| formula | space group | measured | theory | result |
|---|---|---|---|---|
| Co$_2$AlB$_2$ | Cmmm, #65 | - | r2SCAN | worst-axis resistivity scaling figure of merit ρ$_0$ × λ 28.6 ×10⁻¹⁶ Ω m² |
| LaPdCd$_2$ | Cmcm, #63 | - | r2SCAN | formation energy from the elements -0.64 eV/atom |
| NaCa2PuBr8 | P2/m | - | r2SCAN+U | atomic volume 33.5 Å3/atom |
| orthorhombic YF3 | Pnma | refractive index = 1.46 (at 2500 nm) | r2SCAN shifted to the HSE06 gap | refractive index n along [100] at λ = 589 nm 1.59; RI at 589 nm (along b) 1.57; refractive index n$_c$ at 589 nm 1.55 |
| Ta$_2$FeIr$_9$ | P4/mmm, #123 | - | r2SCAN | magnetic moment 0.00 Bohr magnetons per atom |
| Rb$_2$TeSe$_4$ | C2/m, #12 | - | r2SCAN+rVV10 | pressure derivative of the band gap -77.2 meV/GPa; computed band-gap deformation potential dE_g/d ln V 1.56 eV; computed a$_V$ (lowest direct gap) 1.09 eV; bulk modulus (K) 20.2 GPa |
| FeCuZn$_4$ | Cmmm, #65 | - | r2SCAN | magnetic moment 0.40 Bohr magnetons per atom |
| HfZr2Ir2CuAl3 | Amm2 | - | r2SCAN | reflectivity (450 nm) 54 %; reflectivity (550 nm) 54 %; reflectivity (633 nm) 57 %; reflectivity (650 nm) 58 % |
| Tl$_2$TeSe$_4$ | C2/m, #12 | - | HSE06 | computed lowest direct bandgap 0.95 eV; computed SOC-corrected band gap 0.76 eV; computed minimum direct band gap with spin-orbit coupling 0.90 eV |
| Rb$_2$K$_2$OAt$_2$ | I4/mmm, #139 | - | r2SCAN+rVV10 | atomic volume 37.5 Å3/atom |
| CaAg$_4$Zn$_2$Al | R$\bar{3}$m, #166 | - | r2SCAN | Fermi-level density of states 0.30 per eV per atom |
| NaNpO2(OH)2 | P212121 | - | r2SCAN+U | average Na Bader charge 0.89 e; average Np Bader charge 2.73 e; average O Bader charge -1.20 e; average H Bader charge 0.59 e |
| VCuSb | P4/nmm, #129 | - | r2SCAN + SOC | magnetocrystalline anisotropy energy per unit volume 0.36 MJ/m³; magnetic anisotropy ΔE 0.11 meV per magnetic atom |
| Bi5Fe2O12 | C2/m | - | r2SCAN+U | bulk modulus 132 GPa |
| Tl$_2$Cu$_2$SnS$_4$ | Ibam, #72 | - | r2SCAN + SOC | hole-band spin splitting 0.00 meV; valence-band spin-splitting coefficient α 0.00 eV Å; CB spin splitting 0.00 meV; conduction band spin splitting parameter α$_c$ 0.00 eV Å |
| ScNbGa | P4/nmm, #129 | - | r2SCAN | ε′(633 nm) -3.3; imaginary permittivity ε″ at 633 nm 20 |
| MgIn$_3$Bi | P$\bar{1}$, #2 | - | r2SCAN+rVV10 | formation energy from the elements -0.02 eV/atom |
| Y$_5$Si$_3$ | I4/mcm, #140 | - | r2SCAN | yttrium 4d occupation number per atom 2.1; occupied Y 4d band center relative to the Fermi level -1.86 eV; silicon 3p occupation number per atom 3.1; occupied Si 3p band center relative to the Fermi level -2.42 eV |
| PdPt$_4$InGe | P4/mmm, #123 | - | r2SCAN | atomic volume 16.3 Å3/atom |
| Zr$_6$PtSn$_2$ | P$\bar{6}$2m, #189 | - | r2SCAN | ε′(633 nm) -0.16; imaginary permittivity ε″ at 633 nm 19 |
| IrWO$_6$ | P2$_1$/c, #14 | - | r2SCAN | computed electronic band gap 0.00 eV |
| Ni$_2$PtZn | I4/mmm, #139 | - | r2SCAN | reflectivity (450 nm) 61 %; reflectivity (550 nm) 67 %; reflectivity (633 nm) 68 %; reflectivity (650 nm) 68 % |
| NaYb(CO$_3$)$_2$ | Pmc2$_1$, #26 | - | r2SCAN | electron effective mass along the c axis 19 m0 |
| PbThTe$_3$ | P2$_1$/m, #11 | - | r2SCAN+rVV10 | m$_e$* (DOS) 2.0 m0; CB effective density of states at room temperature 6.9e+19 per cm³; gap to the next-higher conduction band 0.01 eV; hole mass 0.70 m0; density-of-states mass m$_d$* for holes 0.68 m0; effective DOS N$_v$ (T = 300 K) 1.4e+19 per cm³ |